HSE06 gives substitutional magnesium on the zinc site (site 1 of 3) in ordered Cd<sub>0.25</sub>Zn<sub>0.75</sub>Se (space group No. 8) (1 in 12) (remark: doubtful: it includes the strain energy of another functional's geometry) a substitutional energy of -1.08 eV.
TASK predicts that substitutional silver on the vanadium site in tetragonal scheelite VBiO<sub>4</sub> (1 in 4) has a net spin magnetisation per cell of 0.023 Bohr magnetons and a maximum site-projected spin moment of 0.005 Bohr magnetons.
HSE06 predicts that the (11-20) surface plane of Pb<sub>4</sub>MgS<sub>2</sub>Se<sub>3</sub> (space group No. 160) (4.2 Å film) (remark: doubtful: the cells may differ in a second way, such as a distortion that only some of them made, so their differences needn't come from the stated change) has an ionization potential of 5.46 eV.
r2SCAN gives the (010) surface plane of ordered Cd<sub>0.8</sub>Hg<sub>0.2</sub>S<sub>0.6</sub>Se<sub>0.4</sub> (space group No. 44) (10.5 Å film) a conduction band minimum below the vacuum level of 4.59 eV.
PBEsol gives Mo<sub>2</sub>Ti<sub>3</sub> (space group No. 166) a volume per atom of 15.7 Å^3/atom.
LDA predicts that Ni substituting for Li in a sheet of LiH2N (8.33% Ni) (remark: doubtful) has a calculated widest band gap in the vicinity of the Fermi level of 2.129 eV.
PBEsol predicts that a neutral platinum-site vacancy in Al<sub>3</sub>Pt<sub>2</sub> (space group No. 164) (45-atom cell, Pt-rich) has an energy of formation of 3.15 eV.
SCAN predicts that Pd substituting for Mg in MgB4 (space group Pnma) (1 in 8) (remark: doubtful: it includes the strain energy of another functional's geometry) has a substitutional energy of 1.98 eV.